When SrZrO3 perovskite with combined La_Sr and K_Sr substitution (1 and 1 per 8 f.u.) (lowest-energy configuration found, zero stress, space group Pm, pseudocubic axes a ≤ b ≤ c, single-domain response at 0 K and constant strain) is calculated with PBEsol (remark: not checked against measurements; the cell is polar, so this may be a frozen ferroelectric's response), the permittivity between fields of ±1 MV/cm (along b) is 38.2, the polarization induced by 1 MV/cm (along b, in the stiffer sense) is 3.29 μC/cm², the energy density stored at 1 MV/cm (along b, in the stiffer sense) is 1.64 J/cm³, the polarization induced by 1 MV/cm (along b, in the softer sense) is 3.30 μC/cm² and the energy density stored at 1 MV/cm (along b, in the softer sense) is 1.65 J/cm³.

We ran LDA on Ruddlesden-Popper Sr4Zr3O10 ((001) film at -2% biaxial strain, space group P21/c, the ideal Ruddlesden-Popper cell's axes a ≤ b, single domain at 0 K and fixed strain) (remark: not checked against measurements; the Ruddlesden-Popper cell can't hold tilts that may lower it) and found that its permittivity between fields of ±1 MV/cm (normal to the film) is 23.0, its polarization induced by 1 MV/cm (normal to the film) is 1.95 μC/cm² and its energy density stored at 1 MV/cm (normal to the film) is 0.97 J/cm³.

We ran r2SCAN+rVV10 with PBEsol's Born charges and ε∞ on Zr-substituted Ruddlesden-Popper Sr5Ti4O13 (1 Zr on Ti sites per 2 f.u.) (stress-free, space group C2, the ideal Ruddlesden-Popper cell's axes a ≤ b, single domain at 0 K and fixed strain) (remark: this method missed its lab check; functionals disagree on whether it's polar) and found that its permittivity between fields of ±1 MV/cm (along a) is 144, its polarization induced by 1 MV/cm (along a) is 12.69 μC/cm² and its energy density stored at 1 MV/cm (along a) is 4.56 J/cm³.

We ran LDA on a (111) superlattice of perovskite BaTiO3 and BaSnO3 (3 and 1 cation planes in turn, stress-free, space group R-3m, pseudocubic axes a ≤ b ≤ c, single domain at 0 K and fixed strain) (remark: the same calculation in r2SCAN+rVV10 missed its lab check; functionals disagree on whether it's polar) and found that its permittivity between fields of ±1 MV/cm (normal to the layers) is 78.8, its polarization induced by 1 MV/cm (normal to the layers) is 6.89 μC/cm² and its energy density stored at 1 MV/cm (normal to the layers) is 3.39 J/cm³.

We ran r2SCAN+rVV10 with PBEsol's Born charges and ε∞ on perovskite NaTaO3 ((111) film at +2% biaxial strain, space group P21/c, pseudocubic axes a ≤ b ≤ c, single domain at 0 K and fixed strain) (remark: this method missed its lab check; the soft mode is very sensitive to the pseudopotentials) and found that its permittivity between fields of ±1 MV/cm (normal to the film) is 142, its polarization induced by 1 MV/cm (normal to the film) is 12.48 μC/cm² and its energy density stored at 1 MV/cm (normal to the film) is 5.59 J/cm³.

When perovskite SrZrO3 with 2 Y for Zr and 1 O vacancy in 8 formula units (lowest arrangement found, stress-free, space group Pm, pseudocubic axes a ≤ b ≤ c, single domain at 0 K and fixed strain) is calculated with LDA (remark: not checked against measurements; the cell is polar, so this may be a frozen ferroelectric's response), the permittivity between fields of ±1 MV/cm (along a) is 38.4, the polarization induced by 1 MV/cm (along a) is 3.31 μC/cm² and the energy density stored at 1 MV/cm (along a) is 1.66 J/cm³.

When perovskite-type KTaO3 ((111) film, ε_biax = +2%, Cm, pseudocubic axes ordered a ≤ b ≤ c, single domain, T = 0 K, constant strain) is calculated with PBEsol (remark: the same calculation in r2SCAN+rVV10 missed its lab check; functionals disagree on how polar it is; seems to include a switch that may be irreversible; the cell is polar, so this may be a frozen ferroelectric's response; the soft mode is very sensitive to the pseudopotentials), the permittivity between fields of ±1 MV/cm (normal to the film) is 267, the polarization induced by 1 MV/cm (normal to the film, in the stiffer sense) is 20.31 μC/cm² and the energy density stored at 1 MV/cm (normal to the film, in the stiffer sense) is 8.05 J/cm³.

We ran LDA on perovskite BaZrO3 with 1 La for Ba and 1 Na for Ba in 8 formula units (lowest arrangement found, stress-free, space group P-4m2, pseudocubic axes a ≤ b ≤ c, single domain at 0 K and fixed strain) (remark: not checked against measurements) and found that its permittivity between fields of ±1 MV/cm (along c) is 49.4, its polarization induced by 1 MV/cm (along c) is 4.28 μC/cm² and its energy density stored at 1 MV/cm (along c) is 2.16 J/cm³.

When rock-salt CaO with 4 Mg for Ca in 16 formula units (one quasi-random cell, stress-free, space group Cm, pseudocubic axes a ≤ b ≤ c, single domain at 0 K and fixed strain) is calculated with r2SCAN+rVV10 with PBEsol's Born charges and ε∞ (remark: not checked against measurements), the permittivity between fields of ±1 MV/cm (along c) is 20.8, the polarization induced by 1 MV/cm (along c, in the stiffer sense) is 1.49 μC/cm², the energy density stored at 1 MV/cm (along c, in the stiffer sense) is 0.73 J/cm³, the polarization induced by 1 MV/cm (along c, in the softer sense) is 2.01 μC/cm² and the energy density stored at 1 MV/cm (along c, in the softer sense) is 1.12 J/cm³.

When the 8-formula-unit BaTiO3 perovskite supercell with 1 Ca substituted for Ba and 1 Zr for Ti (single SQS cell clamped at its stress-free shape and volume, R3m space group, pseudocubic setting with a ≤ b ≤ c, one domain, T = 0 K) is calculated with PBEsol (remark: the same calculation in r2SCAN+rVV10 missed its lab check; the cell is polar, so this may be a frozen ferroelectric's response), the permittivity between fields of ±1 MV/cm (along c) is 60.6, the polarization induced by 1 MV/cm (along c, in the stiffer sense) is 4.60 μC/cm², the energy density stored at 1 MV/cm (along c, in the stiffer sense) is 2.22 J/cm³, the polarization induced by 1 MV/cm (along c, in the softer sense) is 5.95 μC/cm² and the energy density stored at 1 MV/cm (along c, in the softer sense) is 3.17 J/cm³.

We ran r2SCAN+rVV10 with PBEsol's Born charges and ε∞ on the 8-formula-unit SrTiO3 perovskite supercell with 6 Ca substituted for Sr and 6 Zr for Ti (one special quasirandom structure, stress-free geometry, space group P1, pseudocubic a ≤ b ≤ c, mechanically clamped single domain at 0 K) (remark: not checked against measurements; the perovskite cell's tilts and polarity may come from its cation order; the cell is polar, so this may be a frozen ferroelectric's response; omits the quantum motion that keeps real SrTiO3 non-polar) and found that its permittivity between fields of ±1 MV/cm (along a) is 61.6, its polarization induced by 1 MV/cm (along a, in the stiffer sense) is 5.00 μC/cm², its energy density stored at 1 MV/cm (along a, in the stiffer sense) is 2.43 J/cm³, its polarization induced by 1 MV/cm (along a, in the softer sense) is 5.72 μC/cm² and its energy density stored at 1 MV/cm (along a, in the softer sense) is 2.89 J/cm³.

When perovskite SrZrO3 with 1 Sc for Zr and 1 F for O in 8 formula units (lowest arrangement found, stress-free, space group P1, pseudocubic axes a ≤ b ≤ c, single domain at 0 K and fixed strain) is calculated with LDA (remark: not checked against measurements), the permittivity between fields of ±1 MV/cm (along a) is 31.8, the polarization induced by 1 MV/cm (along a, in the stiffer sense) is 2.72 μC/cm², the energy density stored at 1 MV/cm (along a, in the stiffer sense) is 1.37 J/cm³, the polarization induced by 1 MV/cm (along a, in the softer sense) is 2.73 μC/cm² and the energy density stored at 1 MV/cm (along a, in the softer sense) is 1.38 J/cm³.

We ran LDA on (Al + Mo)-doped rutile TiO2 (16-f.u. cell, Ti sites substituted with 2 Al and 1 Mo) (lowest-energy arrangement found, fully relaxed cell, space group Fmm2, ideal rutile cell axes a ≤ b, monodomain at 0 K, strain held fixed) (remark: the same calculation in r2SCAN+rVV10 missed its lab check; functionals disagree on whether it's polar; undoped rutile TiO2 comes out much too soft) and found that its permittivity between fields of ±1 MV/cm (along c) is 168, its polarization induced by 1 MV/cm (along c, in the stiffer sense) is 13.98 μC/cm², its energy density stored at 1 MV/cm (along c, in the stiffer sense) is 6.56 J/cm³, its polarization induced by 1 MV/cm (along c, in the softer sense) is 15.66 μC/cm² and its energy density stored at 1 MV/cm (along c, in the softer sense) is 7.57 J/cm³.

We ran PBEsol on the 8-formula-unit BaZrO3 perovskite supercell with 1 Al substituted for Zr and 1 F for O (most stable configuration found, fully relaxed, P4 symmetry, pseudocubic a ≤ b ≤ c, clamped single-domain values at 0 K) (remark: not checked against measurements; its symmetry isn't settled) and found that its permittivity between fields of ±1 MV/cm (along c) is 50.8, its polarization induced by 1 MV/cm (along c, in the stiffer sense) is 4.31 μC/cm², its energy density stored at 1 MV/cm (along c, in the stiffer sense) is 2.14 J/cm³, its polarization induced by 1 MV/cm (along c, in the softer sense) is 4.51 μC/cm² and its energy density stored at 1 MV/cm (along c, in the softer sense) is 2.28 J/cm³.

We ran PBEsol on Nb-substituted perovskite KTaO3 (6 Nb on Ta sites per 8 formula units) (a single quasirandom cell relaxed at zero stress, Cm, a ≤ b ≤ c in the pseudocubic frame, one domain at 0 K, clamped strain) (remark: the same calculation in r2SCAN+rVV10 missed its lab check; seems to include a switch that may be irreversible; the cell is polar, so this may be a frozen ferroelectric's response; one mode may be slightly unstable; the soft mode is very sensitive to the pseudopotentials) and found that its permittivity between fields of ±1 MV/cm (along b) is 261, its polarization induced by 1 MV/cm (along b, in the stiffer sense) is 4.91 μC/cm², its energy density stored at 1 MV/cm (along b, in the stiffer sense) is 2.26 J/cm³, its polarization induced by 1 MV/cm (along b, in the softer sense) is 41.09 μC/cm² and its energy density stored at 1 MV/cm (along b, in the softer sense) is 2.47 J/cm³.

When Mg/W-substituted SrHfO3 in the perovskite structure (1 Hf-site Mg and 1 Hf-site W per 8 f.u.) (lowest-energy arrangement found, stress-free relaxation, SG P-1, pseudocubic axes chosen so a ≤ b ≤ c, single domain at 0 K with strain fixed) is calculated with LDA (remark: not checked against measurements), the permittivity between fields of ±1 MV/cm (along a) is 36.0, the polarization induced by 1 MV/cm (along a) is 3.10 μC/cm² and the energy density stored at 1 MV/cm (along a) is 1.54 J/cm³.